First-principles data

Crystal & Space group & Theory & Remark & Hole mass (harmonic mean over directions) [m_e] \\
\hline
wolframite-type MgMoO4 & P2/c & BLYP & doubtful & 3.173 \\